Calculated properties

| Crystal | Symmetry | Functional | Long-wavelength limit of the optical refractive index n∞ | Electronic part of the relative permittivity (εel) | n at 589 nm | Δn (long-wavelength limit) | Δn at 589 nm | Threshold energy for direct absorption of 1 per micrometer [eV] |
|---|---|---|---|---|---|---|---|---|
| hexagonal yttrium vanadium oxide YVO3 | P6_3cm, no. 185 | r2SCAN+U shifted to the HSE06 gap | 2.10 | 4.41 | 2.23 | 0.060 | 0.175 | 2.35 |